Simulation summary

compound; system; theory; remark; reaction energy (final less initial state) [eV]
vacant O site near the boundary between non-crystalline HfO2 and non-crystalline In2O3; 1.0 Å into the amorphous HfO2 from interface 1, total charge +2, reaction: among the atoms of H in the O vacancy + H on a nearby anion, a step that breaks In-H, Hf-H and O-H and forms In-H, Hf-H and O-H; HSE06 hybrid DFT; "one path at one site in one model; not checked against measurements"; 0.00
Si dangling bond bonded to two C atoms and one N atom near the interface between nitrided SiO2 and 4H-SiC(11-20); 0.6 Å into the 4H-SiC from interface 1, total charge 0, reaction: Si-H + NH3 → Si-NH2 + H2; r2SCAN+rVV10; "one path at one site in one model; not checked against measurements"; -0.72
SiO2 on Si0.75Ge0.25(001) with the in-plane lattice parameter of the Si0.75Ge0.25 fixed to that of Si; Si dangling bond (backed by two Si and one Ge, a model of the Pb1 centre) near the interface, 1.0 Å into the Si0.75Ge0.25 from interface 1, total charge 0, reaction: Si• + HF → Si-F + H; HSE06 hybrid DFT; "one path at one site in one model; an end point may not be fully relaxed; the path dips below its start; not checked against measurements"; 0.67
silicon dangling bond with two Si neighbors and one O neighbor, near the interface between Si(001) and HfO2; 0.4 Å into the Si from interface 1, the upper (001) face of Si against HfO2, total charge 0, reaction: Si• + HF → Si-F + H; HISS; "one path at one site in one model; the released atom ends up bonded, not free; an end point may not be fully relaxed; the path dips below its start; the reactants have a lower arrangement; not checked against measurements"; -1.03
Ga DB backed by three N atoms near the interface of SiO2 with the polar faces of GaN; 0.7 Å into the GaN from interface 1, the Ga face, (0001), of GaN against SiO2, total charge 0, reaction: Ga-H + H2O → Ga-OH + H2; RPBE; "one path at one site in one model; an end point may not be fully relaxed; the path dips below its end; not checked against measurements"; 2.16
Si dangling bond back-bonded to three C atoms near the Al2O3/4H-SiC(0001) interface; 0.8 Å into the 4H-SiC from interface 1, the Si face, (0001), of 4H-SiC against Al2O3, total charge 0, reaction: Si• + HF → Si-F + H; RPBE; "one path at one site in one model; not checked against measurements"; 0.06
O vacancy near the monoclinic-HfO2(001)/amorphous-SiO2 interface; 0.2 Å into the monoclinic HfO2 from interface 1, total charge +1, reaction: H in the O vacancy → the vacancy + H on a nearby anion; HISS; "one path at one site in one model; an end point may not be fully relaxed; the path dips below its start; not checked against measurements"; 1.69
vacant O site near the boundary between non-crystalline SiO2 and non-crystalline InGaZnO4; 0.8 Å into the amorphous InGaZnO4 from interface 1, total charge 0, reaction: among the atoms of the O vacancy + H2, a step that breaks Ga-H, In-O, In-O, In-Si and O-H and forms Ga-H, In-O, In-O and Si-H; r2SCAN+rVV10; "one path at one site in one model; not checked against measurements"; -0.26
As dangling bond (backed by two Ga and one As) near the interface of Al2O3 on As-terminated GaAs(001); 1.2 Å into the GaAs from interface 1, the upper As-terminated (001) face of GaAs against Al2O3, total charge +1, reaction: As-H + H in a bond of the channel → bare As + H2; HSE06 hybrid DFT; "one path at one site in one model; the bonds that change differ from those named; an end point may not be fully relaxed; not checked against measurements"; 1.49
intact Ga–O bond near the amorphous HfO2/amorphous InGa3Zn2O8 interface; 2.2 Å into the amorphous InGa3Zn2O8 from interface 1, total charge 0, reaction: Ga-O + HF → Ga-F + H-O; r2SCAN meta-GGA; "one path at one site in one model; the bonds that change differ from those named; an end point may not be fully relaxed; the path dips below its start; the path dips below its end; the products have a lower arrangement; not checked against measurements"; 0.20
regular Si-O bond near the interface of HfO2/SiO2 on Si(001); 1.7 Å into the amorphous SiO2 from interface 1, the upper (001) face of Si against SiO2, total charge 0, reaction: among the atoms of Si-O + H2O, a step that breaks Hf-O and O-H and forms O-H and Si-O; RPBE; "one path at one site in one model; not checked against measurements"; 2.33
intact Zn–O bond near the amorphous Al2O3/amorphous InGaZn4O7 interface; 0.2 Å into the amorphous Al2O3 from interface 1, total charge 0, reaction: among the atoms of Zn-O + HF, a step that breaks Zn-O, O-H, O-Al, Al-O, Al-O, Al-O, Al-O and F-H and forms Ga-O, O-Al, O-Al, O-Al, Al-O, Al-F, Al-O, Al-O, Al-O, Al-F, Al-O and O-H; r2SCAN+rVV10; "one path at one site in one model; an end point may not be fully relaxed; the path dips below its start; the products have a lower arrangement; not checked against measurements"; -0.49
a regular In-O bond near the interface of amorphous Al2O3 on amorphous In3GaZn2O8; 3.3 Å into the amorphous In3GaZn2O8 from interface 2, total charge 0, reaction: In-O + H2 → In-H + H-O; r2SCAN+rVV10; "one path at one site in one model; the bonds that change differ from those named; an end point may not be fully relaxed; the path dips below its end; not checked against measurements"; 0.07
vacant O site near the boundary between non-crystalline HfO2 and non-crystalline InGaZnO4; 6.7 Å into the amorphous InGaZnO4 from interface 2, total charge 0, reaction: the O vacancy + H2 → 2 H on its cations; r2SCAN+rVV10; "one path at one site in one model; may include a change elsewhere in the stack; the reactants have a lower arrangement; the products have a lower arrangement; not checked against measurements"; -0.36
regular B-N bond near the interface of h-BN on monolayer WSe2; 1.9 Å into the h-BN from interface 1, total charge 0, reaction: among the atoms of B-N + H2, a step that breaks H-H and forms B-H and N-H; r2SCAN+rVV10; "one path at one site in one model; may include a change elsewhere in the stack; not checked against measurements"; 1.34
an N vacancy near the interface of Si2N2O on Si(001); 4.3 Å into the amorphous Si2N2O from interface 1, total charge +1, reaction: among the atoms of the N vacancy + H2, a step that breaks Si-Si and H-H and forms N-Si, Si-H, Si-H and Si-H; HISS; "one path at one site in one model; the H2 is bound to the site; not checked against measurements"; -1.09